According to PBEsol, an atomically thin sheet of ordered Hf<sub>0.5</sub>Zr<sub>0.5</sub>Te<sub>0.25</sub>Se<sub>0.75</sub>S (remark: doubtful: it includes the strain energy of another functional's geometry) has an energy of mixing from Hf2Zr2Se3S5 and Hf2Zr2Te5Se3 as such sheets of -0.250 meV/atom.
According to PBEsol, AgAl (11-20) in R-3m, #166 (13.3 Å thick film) (remark: doubtful: it includes the strain energy of another functional's geometry) has a surface energy of 1.05 J/m².